Computed values

compound	symmetry	system	theory	remark	highest-frequency Γ mode without LO–TO splitting [1/cm]
BaYB2O6	R-3, No. 148	-	DFT (PBEsol)	without LO-TO splitting	1234
Be2SnSiAs4	I-4, No. 82	under biaxial strain of +1.6% in the (110) plane	DFT (r2SCAN)	without LO-TO splitting	523
La4S2TeSeH4	C2/m	+2.4% biaxial strain in the (001) plane	DFT (r2SCAN)	without LO-TO splitting	1060
HgGa2Se4	P-42m, No. 111	-	PET-OMAD-S+D3(BJ) (machine-learned potential)	without LO-TO splitting	263
LaPt4Zn	Cmmm, No. 65	-	DFT (PBEsol)	without LO-TO splitting	247
orthorhombic PtSi	Pnma, No. 62	-	DFT (r2SCAN)	without LO-TO splitting	411
WTiS2Se2	R3m, No. 160	fixed WSnS2Se2 cell	r²SCAN+rVV10	without LO-TO splitting	386
AuGeBi	P3m1, No. 156	-	hybrid DFT (HSE06)	without LO-TO splitting	167